First-principles data

## AlB2-type zirconium boride (space group P6/mmm), +0.5% biaxial strain in the (10-10) plane
PBEsol results
remark: without LO-TO splitting
maximum zone-center phonon frequency (no LO-TO splitting): 789 cm^-1

## ScNi5 (space group Cmmm)
SCAN results
net spin moment: 0.35 μ_B/atom

## MoFe3Si2 (space group P4/mmm), -0.8% uniaxial strain along [001]
HISS results
frequency of the lowest Γ-point optical mode (negative values denote imaginary frequencies): 145.9 cm^-1

## trigonal Ga2Al2AsN3 (space group P3m1)
PBEsol results
DOS within ~0.2 eV of E_F: 0.168 states/eV per atom

## trigonal Na2ThP2 (space group P-3m1), +1.5% uniaxial strain along [0001]
PBEsol results
total energy per atom referenced to zero strain: 0.777 meV atom⁻¹
uniaxial stress (tension positive): 0.679 GPa

## Pt5Ni (space group P4/mmm)
HISS results
remark: doubtful
net spin moment: 0.62 μ_B/atom

## laitakarite (Bi4Se3) (space group R-3m), +2% biaxial strain in the (0001) plane
rVV10 results
total energy per atom referenced to zero strain: 4.944 meV atom⁻¹
mean biaxial stress (tension positive): 1.264 GPa

## rhombohedral In2B2P3As (space group R3m)
r²SCAN results
V/N: 18.8 A^3/atom